hcp Sn (space group P6_3/mmc), (11-20) surface plane, 10.1 Å film by HSE06 (remark: doubtful) → density of states within about 0.2 eV of the Fermi energy 0.498 states/eV per atom
Cr2V (space group I4/mmm), (0 0 1) surface plane, 4.3 Å film by PBEsol (remark: doubtful) → density of states within about 0.2 eV of the Fermi energy 1.354 states/eV per atom, degree of spin polarisation around EF 13.81 %, highest spin magnetic moment among all atomic sites 1.845 Bohr magnetons
Sc5PSe4 (space group I4/m), (100) surface, 4.3 Å film by HSE06 → computed band gap 0.0 eV
VCsS3 (space group P-1), (1 0 0) surface plane, 10.3 Å film by HSE06 → highest spin magnetic moment among all atomic sites 1.313 Bohr magnetons